## Zr2Ag2Ga3Sn (Fmmm, no. 69)
vdW-DF-cx results
electronic DOS in a window of about ±0.2 eV centered on the Fermi energy: 0.386 states/eV per atom

## GeSiC (I-4m2, no. 119), +3% biaxial strain in the (001) plane
LDA results
electronic DOS in a window of about ±0.2 eV centered on the Fermi energy: 0.077 states/eV per atom

## PdGa (Pm-3m)
GGA-PBEsol results
electronic DOS in a window of about ±0.2 eV centered on the Fermi energy: 0.329 states/eV per atom
average v_F: 8.905 10⁵ m/s
polycrystalline shear modulus in the Voigt-Reuss-Hill approximation: 30.43 GPa
polycrystalline Young's modulus (Hill): 85.90 GPa
c11: 182.2 GPa
c12: 151.5 GPa

## zinc arsenide (R-3c, no. 167)
TM results
electronic DOS in a window of about ±0.2 eV centered on the Fermi energy: 0.059 states/eV per atom